First-principles data

an Au₄In(100) slab in I4/m, #87 (6.6 Å thick film) was studied in r²SCAN+D3(BJ), where its calculated VBM–CBM gap equals 0.00 eV.

A free-standing 2D crystal of CuF₃ in C2/m, #12 (1-layer-thick film) was studied in r²SCAN+D4, where its total magnetic moment per atom equals 0.50 μB/atom.

Within DFT (r2SCAN), HfCuGe₂ in P4/nmm, #129 is found to have a cell volume per atom of 16.1 A^3/atom.

Within hybrid DFT (HSE06), a Ti₂Pd₂Ag(100) slab in P4/mbm, #127 (3.7 Å thick film) (remark: doubtful: it includes the strain energy of another functional's geometry) is found to have a surface energy σ of 1.68 J m⁻².

A Ge-on-As substitution (GeAs) (site 2 of 2) in Ga₃As₂Sb in P31m, #157 (1-in-12 replacement) was studied in DFT (PBEsol) (remark: doubtful), where its substitutional energy equals 0.79 eV.

Within BEEF-vdW, ordered Hf₁.₅Ti₂.₅Zn in Amm2, #38 is found to have an electronic DOS in a window of about ±0.4 eV centered on the Fermi energy of 1.234 states/eV per atom.

Within rev-vdW-DF2, Pt substituting for Rh (next to 10 Ir and 2 Rh) in Ir5Rh3 in Cmmm (1 in 12) is found to have an electronic DOS in a window of about ±0.4 eV centered on the Fermi energy of 1.095 states/eV per atom.

Within r²SCAN0, RbVN₂ in Fd-3m, #227 is found to have a calculated max. energy gap near E_F of 2.172 eV and a calculated ε(lowest unoccupied) − ε(highest occupied) of 2.172 eV.

A free-standing 2D crystal of AcFBrI in R3m, #160 (1-layer-thick film) was studied in r²SCAN+D3(BJ), where its enthalpy of formation equals -3.09 eV atom⁻¹.

IrCo₃Ni in R3m, #160 was studied in BEEF-vdW, where its calculated VBM–CBM gap equals 0.00 eV.

The neutral Mg vacancy (VMg) (12-fold site) in SrMg₈Zn₄ in C2/m, #12 (26-atom supercell) was studied in r²SCAN+D3(BJ), where its electronic DOS in a window of about ±0.4 eV centered on the Fermi energy equals 0.375 states/eV per atom.

VZn3Ga3 in R-3m was studied in DFT (PBEsol), where its bulk modulus B equals 106 GPa.

AgCuIn₂Te₄ in I-42m, #121 was studied in SOGGA, where its bulk modulus B equals 50 GPa.

Within hybrid DFT (HSE06), a RbBaHgBi(110) slab in F-43m, #216 (5.9 Å thick film) is found to have an E_vac − E_CBM of 1.78 eV.

Within DFT (r2SCAN), neutral antisite Nb on the Zr sublattice (NbZr) (site 1 of 2) in HfZr₂NbN₄ in I-4m2, #119 (32-atom supercell) is found to have a mean radial shift ⟨Δr⟩ of the defect's first neighbours (negative if inward) of -0.001 Å and a greatest distance moved by any host atom of 0.036 Å.

Mg₂AgGaSe₄ in I-42m, #121 was studied in hybrid DFT (HSE06), where its bulk modulus B equals 51 GPa.

An In-on-Au substitution (InAu) in PtPd₂Au in C2/m, #12 (1-in-9 replacement) was studied in hybrid DFT (HSE06), where its substitutional energy equals -1.69 eV.

ε-FeSi in P2₁3, #198 was studied in DFT (PBEsol), where its cell volume per atom equals 10.7 A^3/atom.

RhNbSe₂Te₂ in Pm, #6 was studied in rev-vdW-DF2, where its enthalpy of formation equals -0.53 eV atom⁻¹.

Within hybrid DFT (HSE06), Ba₃Mg₃In₂Ga in P-62m, #189 is found to have an electronic DOS in a window of about ±0.4 eV centered on the Fermi energy of 0.763 states/eV per atom.

Within HISS+SOC, the (100) surface of RbSiH3 in P21/m (13.8 Å film) is found to have a calculated direct band gap of 3.590 eV.

A neutral B vacancy in Zr3InB in Pm-3m (35-atom cell) was studied in hybrid DFT (HSE06), where its electronic DOS in a window of about ±0.4 eV centered on the Fermi energy equals 0.552 states/eV per atom.

The (010) surface of Pb3SSe2 in C2/c (12.8 Å film) was studied in hybrid DFT (HSE06), where its ionization energy equals 4.92 eV.

BaZn₂Si₂O₇ in Cmcm, #63 was studied in MACE-MPA-0 (machine-learned potential), where its enthalpy of formation equals -2.61 eV atom⁻¹.

An Al-on-Zn substitution (AlZn) in ordered Hg₀.₅Zn₀.₅Se in P-4m2, #115 (1-in-8 replacement) was studied in r²SCAN+SOC (remark: doubtful: it includes the strain energy of another functional's geometry), where its substitutional energy equals 0.26 eV.

Within optB88-vdW, a neutral H interstitial in CsLiCdO2 in C2/m (30-atom cell) (remark: doubtful) is found to have a total magnetic moment per cell of 0.176 μ_B and a largest on-site spin moment of 0.011 μ_B.

The neutral Ir vacancy (VIr) in La₈Ir₃Te₄Se in R-3m, #166 (32-atom supercell) was studied in DFT (r2SCAN), where its mean radial shift ⟨Δr⟩ of the defect's first neighbours (negative if inward) equals 0.141 Å and its greatest distance moved by any host atom equals 0.222 Å.

Within SevenNet-0 (machine-learned potential), Zr₄C₃O in Cmmm, #65 is found to have a cell volume per atom of 13.0 A^3/atom.

Within DFT (r2SCAN), a (110) film of TaCuZn2 (about 8 Å thick, with Au for the outermost Cu) is found to have an E_vac − E_F of 4.50 eV.

a Cd₂Hg₃S₂Te₃(11-20) slab in R3m, #160 (8.8 Å thick film) was studied in SCAN+rVV10, where its ionization energy equals 5.40 eV.

Within PET-MAD-S 1.6 (machine-learned potential), the (010) surface of La6PS5 in C2/m (18.6 Å film) is found to have a surface energy σ of 1.09 J m⁻².

Within BLYP, the (100) surface of La4Cu2O in I4/mmm (9.8 Å film) is found to have an E_vac − E_F of 1.17 eV.